Simulation summary

| Formula | Space group | Theory | net magnetic moment μ [μ_B/atom] |
|---|---|---|---|
| V3GaN | #63 | PBEsol | 0.00 |
| GaTi6N3 | P21/m | r2SCAN | 0.00 |